Computed values

B2 rhodium aluminide, (111)-plane biaxial strain: +2% by DFT (r2SCAN) → DOS near EF (about ±0.2 eV) 0.282 states/eV per atom, average vF 5.583 10⁵ m/s, ΔE vs. the undeformed cell 12.96 meV/atom, mean in-plane stress σ∥ (positive = tensile) 7.684 GPa
V2In (space group No. 139) by DFT (PBEsol) → DOS near EF (about ±0.2 eV) 0.711 states/eV per atom, average vF 3.436 10⁵ m/s, Hill shear modulus 91.07 GPa, Young's modulus (Voigt–Reuss–Hill average) 226.5 GPa, elastic constant C11 248.0 GPa, elastic constant C12 118.8 GPa
CaRu2P2 (space group I4/mmm) by r²SCAN+rVV10 → DOS near EF (about ±0.2 eV) 0.257 states/eV per atom
W3Ta (space group Pmm2) by hybrid DFT (HSE06) (remark: doubtful) → DOS near EF (about ±0.2 eV) 0.564 states/eV per atom
Hf2TiNbN4 (space group No. 10) by optB86b-vdW → DOS near EF (about ±0.2 eV) 0.392 states/eV per atom
RhCd (space group No. 198) by AM05 → DOS near EF (about ±0.2 eV) 1.004 states/eV per atom
Mo2Ga2C (space group No. 194) by LDA+SOC → DOS near EF (about ±0.2 eV) 0.423 states/eV per atom
La3FeSn (space group P4mm) by N12 → DOS near EF (about ±0.2 eV) 0.567 states/eV per atom
LaLu2Cu (space group No. 99) by BEEF-vdW → DOS near EF (about ±0.2 eV) 1.455 states/eV per atom, average vF 2.354 10⁵ m/s
VCrPt4 (space group No. 47) by v2-sregTM → DOS near EF (about ±0.2 eV) 0.783 states/eV per atom, spin polarization near EF 23.07 %, maximum atom-resolved spin moment 2.230 μB
Ga4NAs3 (space group No. 38), fixed Al4NAs3 cell by r²SCAN+D3(BJ) → DOS near EF (about ±0.2 eV) 0.095 states/eV per atom
ScPt2Ag (space group No. 139) by hybrid DFT (HSE06) → DOS near EF (about ±0.2 eV) 0.274 states/eV per atom, average vF 7.626 10⁵ m/s
In3Al2P2Bi3 (space group No. 160) by HISS → DOS near EF (about ±0.2 eV) 0.032 states/eV per atom
MgPtCuPb (space group No. 216) by DFT (PBEsol) → DOS near EF (about ±0.2 eV) 0.285 states/eV per atom, average vF 8.219 10⁵ m/s, elastic constant C11 96.74 GPa, elastic constant C12 101.3 GPa, elastic constant C44 34.26 GPa
Mg3Ti4Al (space group P4/mmm) by optB86b-vdW → DOS near EF (about ±0.2 eV) 0.896 states/eV per atom
AgSn2 (space group No. 194) by HSEsol → DOS near EF (about ±0.2 eV) 0.389 states/eV per atom